Relaxed structures from a DFT study of C on Si's site at the Si core of the basal 30° Shockley partial in SiC (P63mc)

They can include metastable forms and reference structures, such as a clean host or a free molecule. Learned potentials proposed many of the starting structures, and made any amorphous part.

The defect in the dipole's cell (C449Si447, charge +1, net moment 1 μB), relaxed in r2SCAN:
896
Lattice="19.1785 -20.1684 -0.681 18.2296 20.1684 0.7312 0 0 12.3107" pbc="T T T"
Si 11.87 0.264 0.048
Si 17.152 0.312 0.034
Si 20.826 -2.197 0.137
C 15.402 -0.33 0.089
C 27.577 0.591 0.077
C 17.264 -17.957 0.187
Si 20.832 -17.332 0.193
C 20.885 -15.442 0.248
C 20.902 -5.349 0.244
Si 19.109 -4.727 0.231
C 19.061 -2.832 0.161
C 24.468 -2.756 0.189
Si 15.496 -2.219 0.195
Si 26.256 -2.083 0.211
C 15.549 -15.435 0.283
Si 19.112 -14.808 0.258
C 19.14 -12.913 0.29
C 24.501 -12.925 0.314
Si 15.585 -12.288 0.325
Si 20.925 -12.288 0.291
C 15.592 -10.404 0.325
C 20.933 -10.396 0.303
Si 17.369 -9.771 0.302
Si 22.715 -9.76 0.324
C 17.363 -7.879 0.285
C 22.709 -7.856 0.318
Si 15.583 -7.261 0.3
Si 20.92 -7.241 0.285
C 15.565 -5.376 0.273
Si 13.784 -4.757 0.313
Si 24.491 -4.675 0.279
C 13.746 -2.864 0.277
Si 10.251 -2.319 0.338
C 13.804 -12.905 0.364
C 10.257 -10.397 0.428
C 26.288 -10.401 0.384
Si 12.036 -9.777 0.377
Si 28.071 -9.768 0.45
C 12.033 -7.896 0.357
Si 10.253 -7.287 0.418
Si 26.286 -7.211 0.392
C 10.25 -5.416 0.422
C 26.286 -5.295 0.36
C 28.067 -7.853 0.475
Si 8.479 -4.786 0.496
Si 29.893 -4.69 0.533
C 8.487 -2.908 0.536
C 31.669 -5.344 0.591
C 29.93 -2.784 0.586
Si 4.996 -2.222 0.649
Si 8.666 0.247 0.592
C 3.217 -2.845 0.664
Si 31.744 -2.187 0.679
C 5.07 -0.328 0.747
C 31.849 -0.291 0.82
Si 3.321 0.312 0.775
Si 35.411 0.322 0.83
Si 30.111 0.363 0.885
C 3.422 2.203 0.872
Si 7.049 2.787 0.937
C 8.847 2.114 0.989
C 30.207 2.25 1.024
Si 33.738 2.847 0.957
C 7.089 4.685 0.995
Si 5.302 5.338 0.964
Si 7.112 7.86 1.04
Si 28.486 2.957 1.131
Si 10.698 5.296 1.122
Si 32.018 5.377 1.068
C 10.69 7.212 1.123
C 28.484 4.809 1.157
Si 26.71 5.415 1.243
C 26.708 7.29 1.233
Si 12.473 7.853 1.206
Si 28.486 7.9 1.173
C 12.464 9.755 1.215
Si 24.926 10.397 1.229
C 24.928 12.278 1.224
Si 12.471 12.925 1.245
C 24.984 2.26 1.329
C 12.499 4.684 1.259
C 23.182 4.754 1.327
Si 16.078 5.35 1.329
Si 21.403 5.376 1.345
C 16.053 7.246 1.284
C 21.385 7.265 1.311
Si 17.828 7.877 1.305
Si 23.155 7.894 1.286
C 17.818 9.766 1.293
C 23.15 9.773 1.266
Si 14.248 10.391 1.261
Si 19.596 10.4 1.293
C 14.251 12.293 1.28
C 19.602 12.293 1.299
Si 17.826 12.916 1.307
Si 23.158 12.908 1.27
C 17.85 14.806 1.337
C 23.173 14.791 1.3
Si 16.079 15.439 1.335
Si 21.409 15.431 1.336
Si 25.084 0.375 1.434
C 14.344 2.189 1.424
C 19.712 2.216 1.432
Si 12.525 2.785 1.355
Si 17.92 2.838 1.43
Si 23.216 2.872 1.379
C 17.868 4.726 1.361
C 16.125 17.336 1.393
Si 17.918 17.964 1.413
C 23.366 -0.292 1.526
Si 19.817 0.323 1.54
C 17.992 19.86 1.49
C 18.07 -0.321 1.579
Si 14.456 0.298 1.602
C 19.926 -17.959 1.718
Si 18.164 -17.329 1.736
C 16.4 -2.846 1.734
C 21.744 -2.817 1.696
Si 18.157 -2.21 1.688
Si 23.514 -2.175 1.692
C 12.667 -0.352 1.696
C 18.212 -15.44 1.792
Si 16.446 -14.805 1.822
Si 21.791 -14.815 1.796
C 21.818 -12.915 1.828
Si 18.252 -12.289 1.834
C 18.26 -10.401 1.84
Si 20.039 -9.766 1.838
C 14.695 -7.882 1.848
C 20.033 -7.869 1.825
Si 18.249 -7.252 1.817
C 18.229 -5.363 1.781
C 23.591 -5.321 1.816
Si 16.444 -4.739 1.794
Si 21.788 -4.714 1.776
C 27.221 -2.721 1.817
Si 12.831 -2.235 1.809
C 16.469 -12.913 1.854
Si 12.922 -12.278 1.914
Si 23.606 -12.293 1.85
C 12.926 -10.402 1.907
C 23.61 -10.394 1.868
Si 14.702 -9.773 1.867
Si 25.394 -9.759 1.913
C 25.389 -7.845 1.919
Si 12.914 -7.267 1.884
Si 23.601 -7.224 1.859
C 12.896 -5.381 1.868
Si 11.115 -4.759 1.944
Si 27.197 -4.655 1.901
Si 9.364 -9.777 1.976
C 9.363 -7.902 1.963
Si 7.589 -7.278 2.023
Si 28.968 -7.223 2.03
C 7.597 -5.402 2.045
C 28.979 -5.313 2.044
C 11.069 -2.833 1.951
Si 5.838 -4.751 2.105
Si 7.664 -2.26 2.117
Si 29.053 -2.157 2.131
Si 32.579 -4.721 2.153
C 5.874 -2.857 2.163
C 32.624 -2.822 2.217
Si 2.344 -2.209 2.214
C 7.824 -0.368 2.195
Si 27.641 0.549 2.211
Si 34.426 -2.201 2.259
C 2.413 -0.313 2.291
Si 0.66 0.319 2.312
Si 6.023 0.287 2.277
C 29.247 -0.284 2.414
C 34.507 -0.305 2.356
Si 32.75 0.331 2.386
C 6.123 2.174 2.444
Si 4.342 2.82 2.429
C 32.843 2.219 2.491
C 4.393 4.713 2.487
Si 9.781 2.726 2.62
Si 31.098 2.867 2.558
C 9.792 4.646 2.625
C 31.124 4.75 2.613
Si 8.001 5.309 2.559
C 8.008 7.222 2.584
C 27.617 2.339 2.674
Si 29.369 5.409 2.69
C 29.373 7.285 2.703
Si 9.793 7.849 2.652
C 9.787 9.757 2.678
Si 11.57 10.392 2.744
Si 25.853 2.921 2.821
C 25.829 4.788 2.801
Si 13.396 5.329 2.8
Si 24.053 5.398 2.848
C 13.376 7.231 2.76
C 24.044 7.28 2.824
Si 15.154 7.866 2.811
Si 20.493 7.886 2.848
Si 25.817 7.902 2.779
C 15.143 9.76 2.806
C 20.486 9.771 2.83
C 25.816 9.773 2.76
Si 16.925 10.395 2.829
Si 22.262 10.402 2.81
C 11.57 12.302 2.77
C 16.93 12.292 2.841
C 22.267 12.289 2.811
Si 15.151 12.916 2.829
Si 20.494 12.915 2.839
C 11.609 2.135 2.897
C 22.36 2.231 2.937
C 15.193 4.713 2.869
C 20.529 4.736 2.897
Si 18.745 5.362 2.892
C 18.722 7.256 2.851
C 15.175 14.81 2.858
C 20.514 14.802 2.869
Si 18.747 15.436 2.886
C 18.79 17.331 2.942
C 26.092 -0.234 2.967
C 17.042 2.206 2.978
Si 15.241 2.824 2.952
Si 20.577 2.849 2.958
C 15.41 -0.335 3.134
C 20.719 -0.31 3.099
Si 17.156 0.311 3.092
Si 22.464 0.341 3.052
C 19.06 -2.832 3.241
Si 20.825 -2.198 3.215
C 17.265 -17.958 3.266
Si 20.833 -17.333 3.269
C 20.885 -15.442 3.325
Si 19.112 -14.809 3.336
C 15.566 -5.377 3.347
C 20.902 -5.35 3.321
Si 19.109 -4.728 3.309
C 13.747 -2.868 3.334
C 24.461 -2.78 3.263
Si 15.496 -2.223 3.26
Si 26.247 -2.117 3.273
Si 11.794 0.254 3.297
C 15.549 -15.436 3.361
C 13.804 -12.906 3.442
C 19.14 -12.913 3.368
C 24.499 -12.922 3.391
Si 15.585 -12.288 3.401
Si 20.925 -12.289 3.368
C 15.592 -10.405 3.4
C 20.933 -10.396 3.38
Si 17.369 -9.772 3.379
Si 22.715 -9.761 3.4
C 12.034 -7.896 3.435
C 17.363 -7.879 3.361
C 22.709 -7.857 3.394
Si 15.584 -7.262 3.377
Si 20.92 -7.242 3.362
C 26.287 -5.297 3.432
Si 13.785 -4.759 3.385
Si 24.485 -4.687 3.355
C 10.257 -10.395 3.506
C 26.288 -10.402 3.461
Si 12.037 -9.777 3.453
Si 28.071 -9.768 3.527
Si 10.253 -7.289 3.487
Si 26.287 -7.212 3.467
C 10.248 -5.418 3.493
C 28.069 -7.853 3.551
Si 8.476 -4.792 3.585
Si 29.895 -4.701 3.618
C 8.475 -2.918 3.646
Si 10.23 -2.317 3.598
C 31.671 -5.348 3.67
C 3.217 -2.844 3.736
C 29.935 -2.799 3.681
Si 4.997 -2.222 3.719
Si 31.747 -2.189 3.765
C 5.078 -0.327 3.791
Si 3.324 0.312 3.833
Si 8.594 0.262 3.841
C 31.846 -0.294 3.916
Si 35.414 0.321 3.909
C 3.424 2.202 3.947
Si 30.099 0.358 3.964
Si 7.035 2.802 4.022
Si 33.739 2.846 4.034
Si 5.299 5.343 4.042
C 8.812 2.138 4.085
C 30.205 2.238 4.099
C 7.081 4.695 4.075
Si 32.018 5.376 4.145
Si 7.111 7.86 4.117
C 10.219 -0.507 4.16
Si 28.48 2.915 4.2
C 28.479 4.785 4.241
Si 10.7 5.296 4.197
C 10.691 7.212 4.2
C 12.504 4.688 4.33
Si 26.709 5.414 4.319
C 26.709 7.289 4.312
Si 12.473 7.852 4.283
Si 28.485 7.902 4.251
C 12.465 9.754 4.293
C 23.15 9.775 4.344
Si 14.248 10.39 4.339
Si 24.926 10.399 4.306
C 24.929 12.28 4.3
Si 12.472 12.923 4.323
Si 23.158 12.909 4.346
C 25.009 2.267 4.392
Si 12.539 2.795 4.426
C 17.866 4.725 4.439
C 23.184 4.754 4.403
Si 16.076 5.348 4.407
Si 21.404 5.375 4.422
C 16.052 7.245 4.362
C 21.385 7.265 4.389
Si 17.827 7.877 4.383
Si 23.153 7.897 4.363
C 17.817 9.766 4.37
Si 19.596 10.4 4.371
C 14.252 12.292 4.358
C 19.602 12.293 4.377
Si 17.826 12.915 4.385
C 17.85 14.806 4.415
C 23.173 14.791 4.373
Si 16.079 15.438 4.413
Si 21.408 15.431 4.411
Si 25.14 0.387 4.484
C 14.361 2.191 4.497
C 19.708 2.215 4.511
Si 17.917 2.836 4.509
Si 23.225 2.87 4.451
C 16.126 17.335 4.472
Si 17.918 17.964 4.491
C 23.397 -0.286 4.598
Si 19.807 0.321 4.619
C 17.993 19.859 4.571
C 18.052 -0.32 4.659
Si 14.541 0.297 4.665
C 19.928 -17.961 4.796
Si 18.164 -17.331 4.815
C 16.39 -2.842 4.812
C 21.746 -2.816 4.772
Si 18.149 -2.209 4.766
Si 23.518 -2.176 4.764
C 12.851 -0.367 4.753
C 18.212 -15.441 4.87
Si 16.444 -14.806 4.901
Si 21.788 -14.811 4.875
C 16.468 -12.914 4.933
C 21.816 -12.913 4.906
Si 18.251 -12.289 4.912
Si 23.606 -12.293 4.928
C 18.259 -10.401 4.918
C 23.61 -10.394 4.946
Si 14.707 -9.779 4.945
Si 20.039 -9.767 4.916
C 14.706 -7.896 4.925
C 20.032 -7.87 4.903
Si 18.247 -7.252 4.895
Si 23.6 -7.23 4.936
C 12.929 -5.42 4.946
C 18.226 -5.363 4.859
C 23.588 -5.331 4.893
Si 16.439 -4.738 4.872
Si 21.789 -4.715 4.852
C 27.2 -2.728 4.896
Si 12.877 -2.262 4.883
Si 12.922 -12.278 4.992
C 12.927 -10.401 4.985
Si 25.394 -9.76 4.99
C 9.365 -7.895 5.042
C 25.39 -7.846 4.996
Si 12.931 -7.288 4.962
Si 11.155 -4.839 5.019
Si 27.19 -4.663 4.979
C 11.17 -3.009 5.021
Si 9.366 -9.775 5.055
Si 7.588 -7.279 5.102
Si 28.966 -7.227 5.109
C 7.59 -5.407 5.126
C 28.974 -5.319 5.124
Si 5.828 -4.757 5.183
Si 32.581 -4.724 5.232
C 5.842 -2.87 5.242
Si 7.601 -2.252 5.199
Si 29.023 -2.165 5.208
C 32.629 -2.826 5.297
Si 2.351 -2.209 5.292
Si 34.429 -2.202 5.338
C 7.613 -0.358 5.295
C 2.43 -0.313 5.369
C 34.513 -0.307 5.435
Si 0.667 0.317 5.391
Si 5.927 0.303 5.368
C 29.167 -0.268 5.483
Si 32.763 0.331 5.46
C 6.099 2.188 5.524
Si 4.331 2.832 5.509
C 32.842 2.218 5.568
Si 31.098 2.865 5.632
C 4.386 4.721 5.565
Si 8.002 5.31 5.636
Si 9.8 2.74 5.687
C 9.797 4.653 5.702
C 31.122 4.747 5.689
C 8.008 7.223 5.662
Si 9.793 7.848 5.73
C 27.595 2.356 5.778
Si 29.368 5.41 5.763
C 13.375 7.229 5.839
C 29.373 7.285 5.779
C 9.787 9.756 5.756
C 25.816 9.776 5.837
Si 11.57 10.392 5.822
C 11.569 12.302 5.847
C 10.245 -0.516 5.901
Si 25.832 2.932 5.907
C 15.192 4.712 5.95
C 25.823 4.793 5.881
Si 13.394 5.325 5.881
Si 24.049 5.402 5.926
C 18.722 7.255 5.929
C 24.043 7.282 5.901
Si 15.154 7.865 5.889
Si 20.493 7.886 5.925
Si 25.817 7.904 5.856
C 15.143 9.759 5.884
C 20.486 9.771 5.908
Si 16.925 10.394 5.907
Si 22.262 10.403 5.888
C 16.93 12.291 5.919
C 22.268 12.291 5.889
Si 15.152 12.915 5.906
Si 20.495 12.916 5.917
C 15.176 14.808 5.937
C 20.516 14.803 5.947
Si 27.615 0.548 5.992
C 11.639 2.154 5.957
C 22.367 2.231 6.011
Si 15.238 2.822 6.033
Si 20.58 2.849 6.033
C 20.531 4.736 5.973
Si 18.746 5.362 5.969
Si 18.748 15.437 5.964
C 18.792 17.332 6.021
C 25.992 -0.278 6.087
Si 22.47 0.339 6.121
C 17.04 2.206 6.061
C 15.403 -0.33 6.245
C 20.724 -0.311 6.171
Si 11.871 0.264 6.203
Si 17.154 0.311 6.191
C 17.261 -17.958 6.345
Si 20.832 -17.332 6.349
C 19.06 -2.832 6.316
C 24.443 -2.796 6.343
Si 20.825 -2.199 6.291
C 15.546 -15.437 6.441
C 20.885 -15.442 6.403
Si 19.112 -14.809 6.414
C 19.14 -12.913 6.445
Si 20.925 -12.289 6.446
C 17.363 -7.879 6.441
Si 20.92 -7.243 6.439
C 15.565 -5.376 6.428
C 20.902 -5.351 6.398
Si 19.109 -4.728 6.386
Si 24.476 -4.698 6.434
C 13.747 -2.864 6.432
Si 15.496 -2.219 6.351
Si 26.22 -2.156 6.364
C 13.802 -12.909 6.521
C 24.501 -12.925 6.469
Si 15.583 -12.289 6.481
C 15.591 -10.406 6.481
C 20.932 -10.396 6.458
C 26.288 -10.402 6.539
Si 12.036 -9.778 6.532
Si 17.369 -9.772 6.458
Si 22.714 -9.762 6.479
C 12.033 -7.896 6.513
C 22.708 -7.859 6.472
Si 15.583 -7.262 6.455
Si 26.286 -7.215 6.546
C 26.283 -5.3 6.512
Si 13.784 -4.757 6.468
Si 10.251 -2.319 6.493
C 10.258 -10.4 6.585
Si 28.071 -9.769 6.605
C 28.068 -7.853 6.631
Si 10.253 -7.287 6.574
C 10.25 -5.416 6.578
C 31.67 -5.347 6.748
Si 8.479 -4.786 6.651
Si 29.893 -4.702 6.694
C 8.487 -2.908 6.691
Si 8.666 0.247 6.747
C 3.216 -2.845 6.819
C 29.931 -2.798 6.752
Si 4.996 -2.222 6.805
Si 31.747 -2.195 6.84
C 5.07 -0.328 6.903
Si 3.321 0.312 6.931
C 31.861 -0.298 6.985
Si 35.406 0.321 6.991
Si 30.141 0.357 7.049
C 3.422 2.203 7.027
C 8.847 2.114 7.144
Si 7.049 2.787 7.093
Si 33.734 2.844 7.115
Si 5.302 5.338 7.119
C 30.202 2.242 7.177
C 7.089 4.685 7.151
Si 32.013 5.372 7.225
Si 7.112 7.86 7.195
Si 28.489 2.962 7.3
C 28.481 4.809 7.322
Si 10.698 5.296 7.278
C 10.69 7.212 7.279
Si 28.486 7.896 7.332
C 12.499 4.684 7.415
Si 26.705 5.42 7.4
C 16.053 7.246 7.44
C 26.707 7.292 7.389
Si 12.473 7.853 7.361
Si 23.153 7.898 7.442
C 12.464 9.755 7.371
C 17.818 9.766 7.448
C 23.149 9.775 7.422
Si 14.248 10.39 7.416
Si 19.596 10.4 7.449
Si 24.926 10.398 7.385
C 14.252 12.292 7.436
C 24.928 12.278 7.38
Si 12.472 12.923 7.401
Si 23.158 12.908 7.426
C 24.997 2.258 7.477
Si 12.525 2.785 7.51
Si 23.218 2.871 7.532
C 17.869 4.726 7.516
C 23.183 4.754 7.481
Si 16.078 5.35 7.485
Si 21.402 5.375 7.501
C 21.384 7.265 7.467
Si 17.828 7.877 7.461
C 19.602 12.293 7.455
Si 17.826 12.916 7.463
C 17.849 14.806 7.493
C 23.173 14.791 7.456
Si 16.078 15.439 7.492
Si 21.408 15.431 7.491
Si 25.074 0.369 7.607
C 14.344 2.189 7.58
C 19.714 2.216 7.588
Si 17.921 2.837 7.586
C 16.123 17.336 7.553
Si 17.916 17.964 7.57
C 17.989 19.859 7.65
C 18.074 -0.321 7.736
C 23.361 -0.298 7.692
Si 19.822 0.322 7.698
Si 18.158 -2.21 7.844
Si 23.506 -2.185 7.848
Si 14.457 0.298 7.758
C 19.926 -17.959 7.873
Si 18.163 -17.328 7.892
C 18.212 -15.44 7.947
C 18.23 -5.363 7.937
Si 16.445 -4.739 7.949
Si 21.785 -4.718 7.932
C 16.401 -2.846 7.889
C 21.738 -2.82 7.852
C 12.667 -0.352 7.851
Si 16.445 -14.805 7.978
Si 21.791 -14.815 7.951
C 16.469 -12.914 8.009
C 21.818 -12.915 7.983
Si 18.252 -12.289 7.989
Si 23.606 -12.293 8.006
C 18.26 -10.401 7.995
C 23.61 -10.394 8.024
Si 14.701 -9.774 8.023
Si 20.039 -9.766 7.994
C 14.694 -7.884 8.003
C 20.033 -7.869 7.981
Si 12.913 -7.268 8.04
Si 18.249 -7.252 7.973
Si 23.599 -7.23 8.016
C 12.896 -5.381 8.023
C 23.585 -5.332 7.975
C 27.199 -2.73 7.975
Si 12.831 -2.235 7.964
Si 12.919 -12.283 8.071
C 12.924 -10.405 8.063
Si 9.364 -9.778 8.132
Si 25.394 -9.76 8.069
C 9.362 -7.903 8.118
C 25.389 -7.846 8.075
Si 11.115 -4.76 8.1
Si 27.189 -4.665 8.059
C 11.069 -2.833 8.107
Si 7.589 -7.278 8.178
Si 28.966 -7.224 8.188
C 7.598 -5.403 8.201
C 28.974 -5.312 8.205
Si 5.838 -4.751 8.26
Si 32.576 -4.72 8.313
C 5.875 -2.857 8.318
Si 7.665 -2.26 8.272
Si 29.031 -2.173 8.287
C 32.618 -2.82 8.382
Si 2.345 -2.209 8.369
Si 34.422 -2.202 8.42
C 7.825 -0.368 8.351
C 2.413 -0.313 8.447
Si 6.023 0.287 8.432
C 34.494 -0.306 8.522
Si 0.66 0.319 8.469
C 29.216 -0.285 8.564
Si 32.733 0.331 8.56
Si 27.603 0.543 8.634
C 6.123 2.175 8.599
Si 4.342 2.82 8.584
C 4.393 4.713 8.642
C 32.834 2.216 8.652
Si 31.089 2.861 8.724
Si 8.001 5.309 8.714
C 8.008 7.223 8.74
Si 9.781 2.726 8.775
C 9.792 4.646 8.781
C 31.118 4.743 8.772
Si 9.793 7.849 8.808
C 9.787 9.757 8.834
C 27.603 2.346 8.857
Si 29.36 5.392 8.863
C 13.376 7.231 8.916
C 29.369 7.273 8.866
Si 25.817 7.9 8.936
C 25.816 9.772 8.916
Si 11.569 10.392 8.9
C 11.569 12.303 8.926
Si 25.837 2.928 8.989
C 15.193 4.713 9.024
C 25.825 4.79 8.957
Si 13.396 5.329 8.956
Si 18.746 5.361 9.048
Si 24.051 5.399 9.004
C 18.722 7.255 9.007
C 24.043 7.28 8.978
Si 15.154 7.866 8.967
Si 20.493 7.885 9.004
C 15.143 9.76 8.962
C 20.486 9.77 8.986
Si 16.924 10.395 8.984
Si 22.262 10.402 8.967
C 16.929 12.293 8.997
C 22.267 12.289 8.967
Si 15.15 12.916 8.984
Si 20.494 12.915 8.995
C 15.173 14.811 9.015
C 20.514 14.802 9.024
Si 18.747 15.436 9.041
C 11.608 2.135 9.052
C 17.043 2.206 9.133
C 22.366 2.23 9.093
Si 15.241 2.824 9.107
Si 20.58 2.848 9.113
C 20.531 4.736 9.053
C 18.79 17.33 9.098
C 26.053 -0.257 9.165
Si 17.157 0.311 9.248
Si 22.474 0.34 9.221
C 15.411 -0.335 9.289
C 20.726 -0.309 9.261
C 17.263 -17.957 9.421
Si 20.834 -17.333 9.424
C 19.061 -2.831 9.398
C 24.45 -2.788 9.419
Si 15.496 -2.223 9.415
Si 20.826 -2.198 9.374
Si 26.231 -2.138 9.445
C 15.549 -15.435 9.516
C 20.886 -15.442 9.48
Si 19.113 -14.808 9.491
C 19.14 -12.913 9.523
C 24.499 -12.922 9.546
Si 20.926 -12.289 9.524
C 20.933 -10.396 9.536
Si 17.369 -9.772 9.535
C 17.363 -7.879 9.517
Si 15.583 -7.262 9.532
Si 20.92 -7.242 9.519
C 15.566 -5.377 9.503
C 20.902 -5.35 9.479
Si 13.785 -4.759 9.54
Si 19.109 -4.727 9.466
Si 24.48 -4.691 9.512
C 13.747 -2.868 9.489
Si 11.794 0.254 9.452
C 13.805 -12.907 9.597
Si 15.585 -12.288 9.556
C 15.592 -10.405 9.555
C 26.288 -10.402 9.617
Si 12.036 -9.778 9.608
Si 22.715 -9.761 9.558
C 12.033 -7.896 9.59
C 22.709 -7.857 9.553
Si 10.253 -7.289 9.642
Si 26.286 -7.213 9.624
C 10.248 -5.418 9.648
C 26.283 -5.298 9.591
C 10.256 -10.397 9.662
Si 28.071 -9.768 9.683
C 28.067 -7.853 9.708
Si 8.476 -4.792 9.74
C 31.663 -5.34 9.827
Si 29.884 -4.687 9.783
C 8.475 -2.918 9.801
Si 10.23 -2.317 9.754
C 3.217 -2.844 9.891
C 29.909 -2.77 9.853
Si 4.998 -2.222 9.874
Si 31.726 -2.185 9.929
C 5.079 -0.327 9.946
Si 3.325 0.312 9.988
Si 8.594 0.262 9.996
C 31.791 -0.29 10.095
Si 35.412 0.322 10.067
C 3.425 2.202 10.102
Si 30.023 0.376 10.195
C 8.812 2.138 10.241
Si 7.035 2.802 10.178
Si 33.737 2.847 10.191
C 7.081 4.695 10.23
Si 5.299 5.343 10.197
C 10.219 -0.507 10.316
C 30.19 2.242 10.266
Si 32.018 5.375 10.302
Si 7.111 7.86 10.273
Si 28.45 2.862 10.43
C 28.464 4.751 10.423
Si 10.7 5.296 10.352
C 10.691 7.212 10.355
Si 12.473 7.852 10.438
Si 28.483 7.901 10.409
C 12.464 9.755 10.448
C 12.504 4.688 10.486
Si 26.706 5.403 10.484
C 16.052 7.246 10.518
C 21.385 7.264 10.545
C 26.708 7.282 10.469
Si 17.827 7.877 10.539
Si 23.155 7.894 10.521
C 17.817 9.766 10.526
C 23.15 9.773 10.501
Si 14.247 10.391 10.494
Si 19.596 10.4 10.526
Si 24.926 10.398 10.462
C 14.249 12.295 10.513
C 19.602 12.293 10.533
C 24.929 12.279 10.456
Si 12.468 12.927 10.479
Si 17.826 12.916 10.541
Si 23.158 12.908 10.501
C 23.173 14.791 10.529
C 25.007 2.267 10.552
Si 12.539 2.795 10.582
Si 23.227 2.869 10.61
C 17.866 4.725 10.594
C 23.186 4.752 10.559
Si 16.076 5.348 10.562
Si 21.405 5.374 10.58
C 17.849 14.806 10.571
Si 16.079 15.438 10.569
Si 21.409 15.431 10.566
C 16.126 17.334 10.628
Si 17.918 17.964 10.647
Si 25.174 0.392 10.697
C 14.361 2.191 10.652
C 19.709 2.215 10.666
Si 17.917 2.836 10.664
C 17.992 19.859 10.726
C 18.052 -0.32 10.814
C 23.418 -0.281 10.774
Si 14.541 0.297 10.82
Si 19.807 0.321 10.776
C 21.75 -2.812 10.931
Si 18.15 -2.208 10.922
Si 23.522 -2.167 10.926
C 12.851 -0.367 10.908
C 19.929 -17.96 10.95
Si 18.165 -17.329 10.969
C 18.213 -15.44 11.024
Si 21.788 -14.811 11.03
C 18.226 -5.362 11.015
Si 16.439 -4.738 11.027
Si 21.79 -4.712 11.01
C 16.39 -2.842 10.968
Si 12.876 -2.262 11.038
Si 16.446 -14.804 11.055
C 16.469 -12.912 11.087
C 21.816 -12.913 11.061
Si 12.922 -12.278 11.146
Si 18.252 -12.289 11.067
Si 23.606 -12.293 11.084
C 12.927 -10.401 11.14
C 18.259 -10.401 11.073
C 23.61 -10.394 11.103
Si 14.707 -9.778 11.1
Si 20.039 -9.766 11.072
Si 25.394 -9.759 11.147
C 14.706 -7.895 11.081
C 20.031 -7.869 11.059
Si 12.93 -7.288 11.117
Si 18.247 -7.252 11.05
Si 23.601 -7.225 11.096
C 12.929 -5.42 11.101
C 23.591 -5.323 11.055
Si 27.187 -4.657 11.14
C 27.184 -2.727 11.053
Si 9.365 -9.774 11.209
C 9.365 -7.895 11.197
C 25.39 -7.845 11.153
Si 11.155 -4.839 11.174
C 11.17 -3.01 11.176
Si 7.588 -7.279 11.257
Si 28.965 -7.224 11.265
C 7.59 -5.407 11.281
C 28.969 -5.315 11.282
Si 5.828 -4.757 11.339
Si 32.58 -4.72 11.387
C 5.842 -2.87 11.398
Si 7.602 -2.252 11.354
Si 2.352 -2.209 11.447
Si 28.972 -2.101 11.394
C 32.627 -2.823 11.45
Si 34.426 -2.201 11.492
C 7.614 -0.358 11.451
C 2.432 -0.313 11.523
Si 0.669 0.318 11.545
Si 5.927 0.303 11.523
C 34.506 -0.304 11.586
Si 32.752 0.335 11.62
C 28.963 -0.167 11.747
C 6.099 2.188 11.679
C 32.841 2.222 11.723
Si 4.332 2.832 11.664
C 4.386 4.721 11.72
Si 9.8 2.74 11.843
Si 31.096 2.869 11.797
C 31.124 4.751 11.844
Si 8.002 5.31 11.791
C 8.008 7.223 11.818
C 9.797 4.653 11.858
Si 29.368 5.41 11.921
C 29.374 7.285 11.932
Si 9.793 7.848 11.885
C 9.787 9.757 11.912
C 27.579 2.166 12.001
C 25.837 4.765 12.04
Si 13.394 5.325 12.036
C 13.374 7.229 11.994
Si 15.153 7.866 12.044
Si 25.818 7.901 12.012
C 15.143 9.76 12.039
C 25.817 9.774 11.992
Si 11.569 10.393 11.977
Si 22.262 10.402 12.044
C 11.568 12.304 12.003
C 22.268 12.291 12.044
C 10.245 -0.516 12.056
C 11.639 2.154 12.112
Si 25.85 2.887 12.078
C 15.191 4.713 12.105
C 20.53 4.736 12.129
Si 18.746 5.362 12.125
Si 24.058 5.388 12.083
C 18.722 7.256 12.084
C 24.047 7.273 12.057
Si 20.493 7.886 12.081
C 20.486 9.771 12.063
Si 16.924 10.395 12.062
C 16.929 12.292 12.074
Si 15.151 12.916 12.062
Si 20.495 12.916 12.072
C 15.175 14.809 12.091
C 20.516 14.803 12.102
Si 18.748 15.437 12.119
C 26.163 -0.161 12.245
C 17.04 2.206 12.216
C 22.364 2.232 12.168
Si 15.238 2.823 12.188
Si 20.579 2.849 12.189
C 18.794 17.332 12.175
C 20.722 -0.309 12.326
Si 22.469 0.341 12.278
